Simulation summary

crystal, space group, method, remark, maximum zone-center phonon frequency (no LO-TO splitting) [cm⁻¹]
WScB2, #38, SevenNet-l3i5 (machine-learned potential), without LO-TO splitting, 767